First-principles data

formula & symmetry & system & functional & remark & result & experiment \\
\hline
pyrochlore cadmium pyrotantalate & - & under +2.25% shear between [001] and [110] & HSE06@PBE & - & calculated band gap 3.62 eV & unstrained Cd2Ta2O7 (Fd-3m): band gap = 3.35 eV \\
α-magnesium hydride & P4$_{2}$/mnm, no. 136 & under 8 GPa pressure & DFT (PBE) & - & relative volume change -12.19 % & - \\
InAg & C2/m, no. 12 & +3% isotropic strain within the (001) plane & DFT (PBEsol) & without LO-TO splitting & highest-frequency Γ mode without LO–TO splitting 160 1/cm & - \\
HfCrC & Pnma & on the lattice of HfMoC & DFT (PBEsol) & - & calculated band gap 0.00 eV & - \\
Ni$_{2}$Mn$_{2}$N & Cmmm, no. 65 & - & DFT (PBE) & - & volumetric mass density 7.480 g/cc; mean distance to the closest neighbouring atom 1.932 Å; cell length a 6.085 Å; cell length b 6.377 Å; c-axis lattice parameter 2.760 Å; mean first-shell distance at the Ni site 1.931 Å & - \\
PbLi$_{2}$NAs & P4/mmm, no. 123 & +0.5% isotropic strain within the (001) plane & DFT (PBE) & - & volume 16.6 Å^3/atom & - \\
SnGeSi6 & P-42m & +0.75% uniaxial strain along [110] & DFT (PBE) & - & cell length a 5.663 Å; c-axis lattice parameter 5.636 Å; volumetric mass density 3.306 g/cc; mean distance to the closest neighbouring atom 2.424 Å; d$_{min}$(Ge–first shell) 2.441 Å; d$_{max}$ from Ge to its first coordination shell 2.446 Å & - \\
tantalum(IV) sulfide (TaS$_{2}$) & - & two-dimensional crystal, +1.5% in-plane biaxial strain & WC & without LO-TO splitting & highest-frequency Γ mode without LO–TO splitting 389 1/cm & - \\
FeIn$_{2}$F$_{4}$ & I4/mmm, no. 139 & - & r²SCAN+rVV10 & - & formation enthalpy -1.93 eV atom⁻¹ & - \\
ordered TiGe$_{0.5}$Si$_{1.5}$ & C2, no. 5 & -4.5% isotropic strain within the (001) plane & vdW-DF-cx & - & electronic density of states near the Fermi level (within about 0.2 eV) 0.372 states/eV per atom & - \\
silver tetrachlorogallate (AgGaCl$_{4}$) & C2/m, no. 12 & - & PBE+D3(BJ) & - & formation enthalpy -0.94 eV atom⁻¹ & - \\
open-framework silicon (Si24) & Cmcm, no. 63 & -3.6% uniaxial deformation along [010] & vdW-DF-C09 & doubtful: the gap is so narrow that the bands may be inverted & CBM effective mass 0.33 m_e & unstrained Si (phase not stated): electron mass = 0.19 m_e (light electrons (smaller of two masses)) \\
TaCr$_{3}$CN$_{3}$ & P3m1, no. 156 & +0.8% uniaxial deformation along [0001] & PET-MAD-S 1.6 (machine-learned potential) & - & volume 9.0 Å^3/atom & - \\
ReW$_{2}$TaSe$_{8}$ & Pmm2, no. 25 & +0.8% uniaxial deformation along [001] & DFT (PBE) & - & magnetization M 0.00 μ_B/atom & - \\
PtSnS$_{4}$ & - & two-dimensional crystal, uniaxially strained by +1% along a shortest lattice vector & GLLB-SC & - & reciprocal of the direction-averaged inverse hole effective mass 0.540 m_e & - \\
magnesia (MgO) & - & - & DFT (LDA) & - & formation enthalpy -3.06 eV atom⁻¹ & formation enthalpy = -601.7 kJ/mol (298.15 K, coarse-grained) \\
BiAsS$_{4}$ & I4$_{1}$/a, no. 88 & - & DFT (PBEsol) & - & volumetric mass density 5.099 g/cc; mean distance to the closest neighbouring atom 2.314 Å; cell length a 6.086 Å; c-axis lattice parameter 14.49 Å; mean first-shell distance at the S site 2.215 Å & - \\
ScBN$_{2}$ & Cm, no. 8 & - & PW91 & - & CBM effective mass 1.04 m_e & - \\
GaMnPt$_{2}$ & Fm$\bar{3}$m, no. 225 & in the Co$_{2}$MnGa lattice & DFT (PBEsol) & - & magnetization M 0.90 μ_B/atom & - \\
ordered CsO$_{3}$I$_{0.5}$Br$_{0.5}$ & Cm, no. 8 & -2% isotropic strain within the (001) plane & DFT (PBEsol) & - & d$_{max}$ from O to its first coordination shell 1.836 Å; ε$_{zz}$ (z normal to the (001) plane) 2.103 % & - \\
ordered W$_{0.5}$Mo$_{0.5}$Te$_{1.25}$S$_{0.25}$Se$_{0.5}$ & Cm, no. 8 & +1.2% isotropic strain within the (100) plane & r²SCAN+rVV10 & - & CBM effective mass 0.80 m_e & - \\
Al3GaP4 & Cm & +1.2% uniaxial strain along [010] & DFT (PBEsol) & - & energy difference ΔE with respect to the unstrained lattice 1.115 meV/atom; uniaxial stress (tension positive) 1.492 GPa & - \\
AgLi & Pm$\bar{3}$m, no. 221 & in the ScAg lattice & DFT (PBEsol) & - & electronic density of states near the Fermi level (within about 0.2 eV) 0.304 states/eV per atom; average Fermi velocity 8.982 10⁵ m/s & - \\
ordered Ga$_{0.5}$Al$_{0.5}$P & R3m, no. 160 & - & DFT (PBE) & without LO-TO splitting & highest-frequency Γ mode without LO–TO splitting 426 1/cm & - \\
ordered PbZr$_{0.5}$Ti$_{0.5}$O$_{3}$ & I4mm, no. 107 & - & DFT (r2SCAN) & doubtful: it relaxed to a cell whose proportions differ from the given one's by over 8% & volume 13.5 Å^3/atom & - \\
ordered Si$_{0.5}$Ge$_{0.5}$ & P3m1, no. 156 & +1% isotropic strain within the (10$\bar{1}$0) plane & DFT (PBEsol) & - & softest optical mode frequency at q = 0 (negative if unstable) 62.95 1/cm & - \\
Cd2Zn2S3Se & P3m1 & - & DFT (r2SCAN) & - & calculated minimum vertical band gap 1.790 eV & - \\
ZrHfPb2 & Pmma & - & DFT (LDA) & - & volumetric mass density 12.64 g/cc; mean distance to the closest neighbouring atom 2.963 Å; cell length a 8.401 Å; cell length b 4.178 Å; c-axis lattice parameter 5.123 Å; avg. NN distance at the Hf site (12 neighbors) 3.193 Å & - \\
MgTeO & R3, no. 146 & - & PBE+D3(BJ) & - & CBM effective mass 0.49 m_e & - \\
MoS2 & - & sheet, -1% uniaxial strain along a shortest lattice vector & DFT (PBE) & - & softest optical mode frequency at q = 0 (negative if unstable) 276.6 1/cm & - \\
ordered ZnS$_{0.4}$Se$_{0.4}$Te$_{0.2}$ & R3m, no. 160 & +0.8% isotropic strain within the (10$\bar{1}$0) plane & DFT (PBE) & - & volume 23.6 Å^3/atom & - \\
anatase-type SnO2 & I41/amd & +2.4% biaxial strain in the (001) plane & PBE+D3 & - & calculated minimum vertical band gap 1.659 eV & SnO2 (P42/mnm): band gap = 3.6 eV (n-type) \\